Simulation summary

Formula & Space group & Case & Functional & Remark & Calculated band gap [eV] & experiment \\
\hline
AuCu2In4 & C2/m & (100) surface, 3.6 Å film & LDA & - & 0.00 & - \\
CaPtH4 & Immm, orthorhombic & (100) facet, 3.9 Å film & HSE & - & 3.63 & - \\
tin sesquioxide & C2/m, No. 12 & nanosheet, 2-layer slab & HISS & - & 2.91 & - \\
(100) lead(II) oxide surface & P2$_1$2$_1$2$_1$, No. 19 & film 7.9 angstroms in thickness & HSE & - & 2.58 & bulk PbO (α-PbO litharge, tetragonal, P4/nmm): band gap = 1.92 eV \\
AgHf & P4/nmm, No. 129 & - & HSE & - & 0.00 & - \\
(100) ScSr$_2$O$_3$Cl surface & P4/nmm, No. 129 & film 6.1 angstroms in thickness & r²SCAN & - & 2.93 & - \\
LaAgOSe & P4/nmm & (100) surface, 4.1 Å film & r²SCAN+D4 & - & 1.49 & - \\
Ga$_2$In$_3$As$_3$Sb$_2$ & F222, No. 22 & - & GAM & - & 0.00 & - \\
AlIrRuTi & F$\bar{4}$3m, No. 216 & - & GGA-PBEsol & doubtful: the gap is so narrow that the bands may be crossed or inverted & 0.06 & - \\
(001) Ga$_2$CoTi surface & Cmcm, No. 63 & film 9.2 angstroms in thickness & TM & - & 0.00 & - \\
Ca2SnSiO6 & C2/m & - & WC & - & 2.52 & - \\
(001) InNaSi$_2$O$_6$ clinopyroxene surface & - & film 10.3 angstroms in thickness & HSE & - & 2.92 & - \\
(100) Ag$_2$YbSi$_2$ surface & I4/mmm, No. 139 & film 8.3 angstroms in thickness & HSE & - & 0.00 & - \\
Sr2RhH5 & I4mm & - & r²SCANh & - & 1.25 & - \\
BiVO4 & Pbcn & - & HSE & - & 3.86 & - \\
MoYN$_3$ & Pmc2$_1$, No. 26 & - & GW (G0W0 from PBEsol) & - & 1.92 & - \\
(001) AlMo$_4$S$_8$ surface & I$\bar{4}$m2, No. 119 & film 9.7 angstroms in thickness & LDA & - & 0.00 & - \\
Na$_2$RbAsCl$_6$ & R$\bar{3}$, No. 148 & - & TPSSh & - & 4.51 & - \\
MgZn2Te3 & I-4m2 & - & HSE & - & 2.38 & - \\
(001) Zn$_2$YGe$_2$ surface & Cmcm, No. 63 & film 7.9 angstroms in thickness & HSEsol & - & 0.00 & - \\
NiAgAl2 & P4/mmm & (110) surface, 6.1 Å film & LDA & - & 0.00 & - \\
Zn$_2$LaMg$_2$ & - & (100)-oriented film, thickness: approx. 9 Å, indexing: ordered cell, substitution: Y for outermost La & HISS & - & 0.00 & - \\
(110) WTaSi$_4$ surface & P4/mmm, No. 123 & film 11.4 angstroms in thickness & HSE & - & 0.00 & - \\
(100) stannite HgCu$_2$GeTe$_4$ surface & - & film 15.3 angstroms in thickness & HSE & - & 0.31 & - \\